{"formula": "anatase TiO2 with 1 Ga for Ti and 1 P for Ti in 16 formula units", "case": "lowest arrangement found, stress-free, space group P1, the ideal anatase cell's axes a ≤ b", "xc": "LDA", "remark": "the same calculation in PBEsol on the r2SCAN+rVV10 structure missed its lab check", "high-frequency dielectric constant along a": 6.53, "high-frequency dielectric constant along b": 6.16, "c-axis electronic dielectric constant": 5.74}
{"formula": "TiO₂ (structure type: anatase)", "case": "(001) film strained 50% of the way to the lattice of SrRuO3, space group I41/amd, the ideal anatase cell's axes a ≤ b", "xc": "PBEsol on r2SCAN+rVV10 geometries", "remark": "this method missed its lab check", "high-frequency dielectric constant along a": 6.90, "high-frequency dielectric constant along b": 6.90, "c-axis electronic dielectric constant": 6.42}
{"formula": "Sc-doped rutile TiO₂ with 2 Sc replacing Ti and 1 O vacancy per 8 formula units", "case": "lowest arrangement found, (110) film clamped to the lattice of RuO2, space group Imm2, the ideal rutile cell's axes a ≤ b", "xc": "LDA", "remark": "the same calculation in PBEsol on the r2SCAN+rVV10 structure missed its lab check; for one orientation of the dopants", "high-frequency dielectric constant along a": 5.76, "high-frequency dielectric constant along b": 5.76, "c-axis electronic dielectric constant": 6.37}
{"formula": "perovskite SrTiO3 with 1 Ce for Ti in 4 formula units", "case": "stress-free, space group P1, pseudocubic axes a ≤ b ≤ c", "xc": "PBEsol on r2SCAN+rVV10 geometries", "remark": "this method missed its lab check", "high-frequency dielectric constant along a": 5.63, "high-frequency dielectric constant along b": 5.62, "c-axis electronic dielectric constant": 5.30}
{"formula": "perovskite SrTiO3 with 7 Ca for Sr in 8 formula units", "case": "one quasi-random cell, stress-free, space group Pm, pseudocubic axes a ≤ b ≤ c", "xc": "PBEsol", "remark": "the same calculation in PBEsol on the r2SCAN+rVV10 structure missed its lab check", "high-frequency dielectric constant along a": 6.28, "high-frequency dielectric constant along b": 6.21, "c-axis electronic dielectric constant": 6.25}
{"formula": "periodic (100) heterostructure of rutile-structured TiO₂ and SnO₂", "case": "2 and 1 cation planes in turn, stress-free, space group Pnn2, the ideal rutile cell's axes", "xc": "PBEsol", "remark": "the same calculation in PBEsol on the r2SCAN+rVV10 structure missed its lab check; the rutile cell can't hold a distortion that may lower it", "high-frequency dielectric constant along a": 5.80, "high-frequency dielectric constant along b": 5.95, "c-axis electronic dielectric constant": 6.81}
{"formula": "Ba-substituted perovskite SrTiO₃ (3 Ba on Sr sites per 4 formula units)", "case": "lowest arrangement found, (001) film clamped to the lattice of SrVO3, space group P4mm, pseudocubic axes a ≤ b", "xc": "PBEsol", "remark": "the same calculation in PBEsol on the r2SCAN+rVV10 structure missed its lab check; functionals give different forms of the perovskite cell; for one orientation of the dopants", "high-frequency dielectric constant along a": 6.03, "high-frequency dielectric constant along b": 6.03, "c-axis electronic dielectric constant": 5.06}
{"formula": "anatase TiO2 with 5 Zr for Ti in 8 formula units", "case": "one quasi-random cell, stress-free, space group P2, the ideal anatase cell's axes a ≤ b", "xc": "LDA", "remark": "the same calculation in PBEsol on the r2SCAN+rVV10 structure missed its lab check", "high-frequency dielectric constant along a": 5.33, "high-frequency dielectric constant along b": 5.33, "c-axis electronic dielectric constant": 4.93}
{"formula": "Y/W co-substituted rutile TiO₂ (2 Y and 1 W per 8 f.u., each replacing one Ti)", "case": "lowest-energy configuration found, zero stress, space group Imm2, ideal rutile axes a ≤ b", "xc": "LDA", "remark": "the same calculation in PBEsol on the r2SCAN+rVV10 structure missed its lab check", "high-frequency dielectric constant along a": 5.49, "high-frequency dielectric constant along b": 5.49, "c-axis electronic dielectric constant": 6.09}
{"formula": "TiO₂ (anatase, 12 f.u.) with 1 of the Ti sites occupied by Pb and 1 of the O sites vacant", "case": "most stable configuration found, fully relaxed cell, P1 symmetry, ideal anatase axes with a ≤ b", "xc": "PBEsol on r2SCAN+rVV10 geometries", "remark": "this method missed its lab check; the anatase cell is partly reconstructed", "high-frequency dielectric constant along a": 6.27, "high-frequency dielectric constant along b": 6.53, "c-axis electronic dielectric constant": 5.88}
{"formula": "Ruddlesden-Popper Sr5Ti4O13", "case": "stress-free, space group Ccce, the ideal Ruddlesden-Popper cell's axes a ≤ b", "xc": "LDA", "remark": "the same calculation in PBEsol on the r2SCAN+rVV10 structure missed its lab check", "high-frequency dielectric constant along a": 5.88, "high-frequency dielectric constant along b": 5.88, "c-axis electronic dielectric constant": 5.69}
{"formula": "TiO₂ in its rutile form", "case": "(111) epilayer, strain = 25% of the pseudomorphic value on WO₂, SG C2/c, ideal rutile axes a ≤ b", "xc": "PBEsol", "remark": "the same calculation in PBEsol on the r2SCAN+rVV10 structure missed its lab check", "high-frequency dielectric constant along a": 7.01, "high-frequency dielectric constant along b": 7.01, "c-axis electronic dielectric constant": 8.66}
{"formula": "Ruddlesden-Popper form of Sr₃Zr₂O₇", "case": "orthorhombic Cmc2_1, stress-free, axes of the undistorted Ruddlesden-Popper cell, a ≤ b", "xc": "PBEsol on r2SCAN+rVV10 geometries", "remark": "this method missed its lab check", "high-frequency dielectric constant along a": 4.38, "high-frequency dielectric constant along b": 4.38, "c-axis electronic dielectric constant": 4.34}
{"formula": "perovskite CaZrO3", "case": "(111) film at 0% biaxial strain, space group P21/c, pseudocubic axes a ≤ b ≤ c", "xc": "LDA", "remark": "the same calculation in PBEsol on the r2SCAN+rVV10 structure missed its lab check", "high-frequency dielectric constant along a": 4.62, "high-frequency dielectric constant along b": 4.72, "c-axis electronic dielectric constant": 4.72}
{"formula": "Ruddlesden-Popper form of Ca₃Ti₂O₇", "case": "orthorhombic Cmc2_1, stress-free, axes of the undistorted Ruddlesden-Popper cell, a ≤ b", "xc": "LDA", "remark": "the same calculation in PBEsol on the r2SCAN+rVV10 structure missed its lab check", "high-frequency dielectric constant along a": 5.53, "high-frequency dielectric constant along b": 5.53, "c-axis electronic dielectric constant": 5.27}
{"formula": "Ruddlesden-Popper form of Ca₂ZrO₄", "case": "(001) film, ε_biaxial = -2%, SG Pbca, ideal RP axes a ≤ b", "xc": "PBEsol", "remark": "the same calculation in PBEsol on the r2SCAN+rVV10 structure missed its lab check", "high-frequency dielectric constant along a": 4.22, "high-frequency dielectric constant along b": 4.22, "c-axis electronic dielectric constant": 4.12}
{"formula": "Sn-substituted perovskite CaTiO₃ (2 Sn on Ti sites per 8 formula units)", "case": "single stress-free SQS cell, P21, axes apc ≤ bpc ≤ cpc", "xc": "LDA", "remark": "the same calculation in PBEsol on the r2SCAN+rVV10 structure missed its lab check", "high-frequency dielectric constant along a": 5.71, "high-frequency dielectric constant along b": 5.64, "c-axis electronic dielectric constant": 5.58}
{"formula": "SrTiO₃ (perovskite)", "case": "(001) film at +3% biaxial strain, space group Ima2, pseudocubic axes a ≤ b", "xc": "PBEsol on r2SCAN+rVV10 geometries", "remark": "this method missed its lab check", "high-frequency dielectric constant along a": 5.46, "high-frequency dielectric constant along b": 5.46, "c-axis electronic dielectric constant": 5.95}
{"formula": "rutile-phase TiO₂ with 1 substitutional Hf on the Ti sublattice per 8-formula-unit supercell", "case": "film orientation: (101), in-plane lattice: clamped to IrO₂, space group: P1̄, axes: ideal rutile cell", "xc": "LDA", "remark": "the same calculation in PBEsol on the r2SCAN+rVV10 structure missed its lab check; for one orientation of the dopants", "high-frequency dielectric constant along a": 7.21, "high-frequency dielectric constant along b": 6.92, "c-axis electronic dielectric constant": 8.20}
{"formula": "perovskite BaTiO3", "case": "(110) film at -2% biaxial strain, space group Amm2, pseudocubic axes a ≤ b", "xc": "PBEsol", "remark": "the same calculation in PBEsol on the r2SCAN+rVV10 structure missed its lab check", "high-frequency dielectric constant along a": 6.03, "high-frequency dielectric constant along b": 6.03, "c-axis electronic dielectric constant": 6.44}
{"formula": "perovskite SrTiO3 with 4 Ca for Sr in 8 formula units", "case": "one quasi-random cell, (001) film at 0% biaxial strain, space group Pm, pseudocubic axes a ≤ b", "xc": "PBEsol", "remark": "the same calculation in PBEsol on the r2SCAN+rVV10 structure missed its lab check; for one orientation of the dopants", "high-frequency dielectric constant along a": 5.69, "high-frequency dielectric constant along b": 6.01, "c-axis electronic dielectric constant": 6.11}
{"formula": "TiO₂ in its rutile form", "case": "(101) film at +3% biaxial strain, space group P1, the ideal rutile cell's axes", "xc": "LDA", "remark": "the same calculation in PBEsol on the r2SCAN+rVV10 structure missed its lab check", "high-frequency dielectric constant along a": 6.85, "high-frequency dielectric constant along b": 6.94, "c-axis electronic dielectric constant": 8.74}
{"formula": "Hf-substituted perovskite BaTiO₃ (7 Hf on Ti sites per 8 formula units)", "case": "one quasi-random cell, stress-free, space group Pm-3m, pseudocubic axes a ≤ b ≤ c", "xc": "PBEsol on r2SCAN+rVV10 geometries", "remark": "this method missed its lab check", "high-frequency dielectric constant along a": 4.92, "high-frequency dielectric constant along b": 4.92, "c-axis electronic dielectric constant": 4.92}
{"formula": "rutile TiO2 with 1 Si for Ti in 8 formula units", "case": "(110) film at +2% biaxial strain, space group P1, the ideal rutile cell's axes a ≤ b", "xc": "PBEsol", "remark": "the same calculation in PBEsol on the r2SCAN+rVV10 structure missed its lab check; for one orientation of the dopants", "high-frequency dielectric constant along a": 6.59, "high-frequency dielectric constant along b": 6.60, "c-axis electronic dielectric constant": 8.00}
{"formula": "Y-doped rutile TiO₂ with 2 Y replacing Ti and 1 O vacancy per 24 formula units", "case": "lowest-energy arrangement identified, zero stress, space group P1, ideal rutile cell setting with a ≤ b", "xc": "PBEsol", "remark": "the same calculation in PBEsol on the r2SCAN+rVV10 structure missed its lab check; the rutile cell can't hold a distortion that may lower it", "high-frequency dielectric constant along a": 6.32, "high-frequency dielectric constant along b": 6.33, "c-axis electronic dielectric constant": 7.46}
{"formula": "rutile-type TiO₂ with 1 substitutional In on the Ti sublattice and 1 interstitial Li per 8-formula-unit cell", "case": "lowest-energy arrangement identified, zero stress, space group P1, ideal rutile cell setting with a ≤ b", "xc": "PBEsol", "remark": "the same calculation in PBEsol on the r2SCAN+rVV10 structure missed its lab check", "high-frequency dielectric constant along a": 6.00, "high-frequency dielectric constant along b": 6.23, "c-axis electronic dielectric constant": 7.31}
{"formula": "CaHfO₃ (perovskite)", "case": "(001) layer biaxially strained by +2%, P21/m space group, pseudocubic a axis no longer than b", "xc": "LDA", "remark": "the same calculation in PBEsol on the r2SCAN+rVV10 structure missed its lab check", "high-frequency dielectric constant along a": 4.50, "high-frequency dielectric constant along b": 4.44, "c-axis electronic dielectric constant": 4.46}
{"formula": "anatase TiO2 with 1 Al for Ti and 1 F for O in 16 formula units", "case": "lowest arrangement found, stress-free, space group Pm, the ideal anatase cell's axes a ≤ b", "xc": "PBEsol on r2SCAN+rVV10 geometries", "remark": "this method missed its lab check", "high-frequency dielectric constant along a": 6.43, "high-frequency dielectric constant along b": 6.54, "c-axis electronic dielectric constant": 5.92}
{"formula": "perovskite CaTiO3 with 2 Y for Ca and 1 Ca vacancy in 8 formula units", "case": "lowest arrangement found, stress-free, space group Pm, pseudocubic axes a ≤ b ≤ c", "xc": "PBEsol on r2SCAN+rVV10 geometries", "remark": "this method missed its lab check", "high-frequency dielectric constant along a": 5.98, "high-frequency dielectric constant along b": 6.17, "c-axis electronic dielectric constant": 6.06}
{"formula": "BaZrO₃ (perovskite)", "case": "(001) film at +1% biaxial strain, space group Fmmm, pseudocubic axes a ≤ b", "xc": "PBEsol", "remark": "the same calculation in PBEsol on the r2SCAN+rVV10 structure missed its lab check; its symmetry isn't settled", "high-frequency dielectric constant along a": 4.97, "high-frequency dielectric constant along b": 4.92, "c-axis electronic dielectric constant": 4.94}
{"formula": "Ruddlesden-Popper Sr2TiO4 with 1 Hf for Ti in 4 formula units", "case": "stress-free, space group P4/m, the ideal Ruddlesden-Popper cell's axes a ≤ b", "xc": "PBEsol on r2SCAN+rVV10 geometries", "remark": "this method missed its lab check", "high-frequency dielectric constant along a": 4.84, "high-frequency dielectric constant along b": 4.84, "c-axis electronic dielectric constant": 4.65}
{"formula": "Be-doped rock-salt MgO (2 Be replacing Mg in 16 formula units)", "case": "one quasi-random cell, (111) film at 0% biaxial strain, space group Cm, pseudocubic axes a ≤ b ≤ c", "xc": "LDA", "remark": "the same calculation in PBEsol on the r2SCAN+rVV10 structure missed its lab check", "high-frequency dielectric constant along a": 3.14, "high-frequency dielectric constant along b": 3.14, "c-axis electronic dielectric constant": 3.16}